Simulation summary

We ran DD-PBE0 on HSE06 geometries on Ti in an interstitial position in 4H-silicon carbide (4H polytype, charge +3, spin 1/2, about Cs symmetry, nucleus: C with 4 Si at 1.84 to 1.89 Å, 3.92 Å from the atom with the most spin) and found that its ¹³C Fermi contact term a is 11.4 MHz, its ¹³C anisotropic hyperfine parameter b (A∥ = a + 2b) is 1.33 MHz and its N↑ − N↓ in the atom's Voronoi cell is 0.011 electrons.